Computed values

When a-Ga2O3 with interstitial H (180-atom sample no. 2, Fermi level at the conduction band minimum, against ½H2) is calculated with DFT-r2SCAN (remark: a learned potential made the glass; the activation energy is too high, to judge by measurements), the combined formation (lowest) and long-range migration energy, E_f + Eb, in the +1 charge state is 0.94 eV.

When oxygen vacancy in amorphous indium–gallium oxide (In:Ga atomic ratio 3:1) (180-atom sample no. 2, Fermi level at the conduction band minimum, against ½O2) is calculated with HISS (remark: a learned potential made the glass; not checked against measurements; the highest saddle's energy is only estimated), the combined formation (lowest) and long-range migration energy, E_f + Eb, in the +2 charge state is 4.24 eV.

We ran HISS on oxygen vacancy (V_O) in amorphous InGaZnO4 quenched at 3 K/ps (168-atom sample no. 7, Fermi level at the conduction band minimum, against ½O2) (remark: a learned potential made the glass; not checked against measurements) and found that its combined formation (lowest) and long-range migration energy, E_f + Eb, in the +2 charge state is 5.10 eV.

We ran DFT-HSE06 on interstitial H in amorphous In-Ga-Sn oxide (In:Ga:Sn = 4:1:1) (155-atom sample no. 1, Fermi level at the conduction band minimum, against ½H2) (remark: a learned potential made the glass; the activation energy is too high, to judge by measurements) and found that its combined formation (lowest) and long-range migration energy, E_f + Eb, in the +1 charge state is -0.05 eV.